N2 Se1 Zr2 (space group P-3m1, trigonal) by r2SCAN meta-GGA => formation energy -1.88 eV/atom
H1 Te4 Ti4 V1 (space group I4/m, tetragonal) by r2SCAN meta-GGA => formation energy -0.73 eV/atom
Be3 Ca1 Ru2 (space group P6/mmm, hexagonal) by r2SCAN meta-GGA => formation energy -0.17 eV/atom
B2 Ni7 (space group C2/c, monoclinic) by r2SCAN meta-GGA => formation energy -0.18 eV/atom